{"compound": "tetragonal RhZn2In", "space_group": "I4/mmm, No. 139", "method": "DFT (r2SCAN)", "heat of formation [eV atom⁻¹]": -0.3}
{"compound": "monoclinic Tl2SrZnF6", "space_group": "C2/m, No. 12", "method": "DFT (r2SCAN)", "heat of formation [eV atom⁻¹]": -2.8}
{"compound": "monoclinic PdCu2Ga2", "space_group": "C2/m, No. 12", "method": "DFT (r2SCAN)", "heat of formation [eV atom⁻¹]": -0.3}
{"compound": "hexagonal ZrIrSn", "space_group": "P-62m, No. 189", "method": "DFT (r2SCAN)", "heat of formation [eV atom⁻¹]": -0.8}
{"compound": "tetragonal BaMoFeP2", "space_group": "I-4m2, No. 119", "method": "DFT (r2SCAN)", "heat of formation [eV atom⁻¹]": -0.8}
{"compound": "cubic Na2LiCrH6", "space_group": "Fm-3m, No. 225", "method": "DFT (r2SCAN)", "heat of formation [eV atom⁻¹]": -0.3}
{"compound": "tetragonal Ca2NiO3Br", "space_group": "P4/nmm, No. 129", "method": "r²SCAN+U+rVV10", "heat of formation [eV atom⁻¹]": -2.3}
{"compound": "tetragonal Ti3Pt4Bi2Sb2", "space_group": "I-42m, No. 121", "method": "DFT (r2SCAN)", "heat of formation [eV atom⁻¹]": -0.7}
{"compound": "hexagonal La2Au3As3", "space_group": "P63/mcm, No. 193", "method": "r²SCAN+rVV10", "heat of formation [eV atom⁻¹]": -0.8}
{"compound": "TiVCr", "space_group": "Amm2", "method": "DFT (r2SCAN)", "heat of formation [eV atom⁻¹]": 0.1}
{"compound": "orthorhombic Sc2Rh5Si", "space_group": "Pbam, No. 55", "method": "DFT (r2SCAN)", "heat of formation [eV atom⁻¹]": -0.9}
{"compound": "monoclinic Li4V2OF7", "space_group": "Cm, No. 8", "method": "r²SCAN+U", "heat of formation [eV atom⁻¹]": -3.0}
{"compound": "tetragonal CaNi2Cu4", "space_group": "I4/mmm, No. 139", "method": "DFT (r2SCAN)", "heat of formation [eV atom⁻¹]": 0.0}
{"compound": "monoclinic HfIr2", "space_group": "C2/m, No. 12", "method": "DFT (r2SCAN)", "heat of formation [eV atom⁻¹]": -0.9}
{"compound": "C26H34N2O4", "space_group": "P1", "method": "r²SCAN+rVV10", "heat of formation [eV atom⁻¹]": -0.1}
{"compound": "triclinic SrAgF6", "space_group": "P-1, No. 2", "method": "DFT (r2SCAN)", "heat of formation [eV atom⁻¹]": -2.2}
{"compound": "orthorhombic KLiSO4 (potassium lithium sulfate)", "space_group": "Pna21, No. 33", "method": "DFT (r2SCAN)", "heat of formation [eV atom⁻¹]": -2.0}
{"compound": "monoclinic C8H6N2O", "space_group": "P21/c, No. 14", "method": "r²SCAN+rVV10", "heat of formation [eV atom⁻¹]": 0.0}
{"compound": "Pa2PoO7", "space_group": "R-3m", "method": "DFT (r2SCAN)", "heat of formation [eV atom⁻¹]": -3.0}
{"compound": "Rh3AuZn4", "space_group": "Pmmm", "method": "DFT (r2SCAN)", "heat of formation [eV atom⁻¹]": -0.4}
{"compound": "orthorhombic Sc12Ni5Bi", "space_group": "Immm, No. 71", "method": "DFT (r2SCAN)", "heat of formation [eV atom⁻¹]": -0.4}
{"compound": "orthorhombic La3AuGe3", "space_group": "Imm2, No. 44", "method": "DFT (r2SCAN)", "heat of formation [eV atom⁻¹]": -0.9}
{"compound": "monoclinic CsNiVBr6", "space_group": "C2, No. 5", "method": "r²SCAN+U+rVV10", "heat of formation [eV atom⁻¹]": -1.1}
{"compound": "C12H11Br2NO4", "space_group": "P-1", "method": "r²SCAN+rVV10", "heat of formation [eV atom⁻¹]": -0.3}